Simulation summary

According to DFT-r2SCAN, PbSO3 in P21/m has an rms vibrational amplitude of Pb in the a direction at 298 K of 0.120 Å, a b-axis RMS displacement of Pb at 298 K of 0.130 Å, a Pb c-axis RMS displacement at 298 K of 0.121 Å, an rms vibrational amplitude of S in the a direction at 298 K of 0.091 Å, a b-axis RMS displacement of S at 298 K of 0.105 Å and a S c-axis RMS displacement at 298 K of 0.096 Å.